Computed values

1. hydroxylated (111)-oriented slab of bixbyite In2O3 with 3.4 bridged OH groups per nm², surface In atom (bonded to 5 O; 1.5 Å below the adsorbate-free surface's top heavy atom) beside the adsorbed product of the step O-H* + InMe3 → O-InMe2* + CH4, coverage 0.56 per nm²: PBEsol ΔSCF on r2SCAN+rVV10 geometries (remark: its lab check passed, but had no case like this; the product may have lower forms) In 3d5/2 core-level shift with respect to the substrate line 0.48 eV
2. clean (110)-oriented InP surface, In atom (in C2H6In; bonded to 2 C, and to P and In of the surface) of reacted InMe3 (split into C2H6In (on In and P) and CH3 (on P)), coverage 0.68 per nm²: HSE06 ΔSCF on r2SCAN+rVV10 geometries (remark: not checked against measurements; other products may be lower) ΔBE(In 3d5/2) vs. In bonded to 3 C in InMe3(g) -2.07 eV